First-principles data

Crystal	Case	Functional	Remark	C_Q(¹⁷O) [MHz]	η$_Q$
amorphous InGaZnO4	O atom (of a hydroxyl; neighbours In at 2.13 Å (which has 5 O), In at 2.17 Å (6 O); H at 0.985 Å; 0.98 Å from the defect) at an O vacancy holding two H (charge 0; as one H on metal and a hydroxyl; the missing O was bonded to 3 In; nearest metals In at 2.0 Å, In at 2.1 Å, In at 2.3 Å, Zn at 3.0 Å and Zn at 3.2 Å)	HSE06 on r2SCAN geometries	such values missed their lab check; a learned potential made the glass; it may ionize in a larger cell; includes a lasting rearrangement of the glass; the sign means little, as η is near 1	-4.31	0.96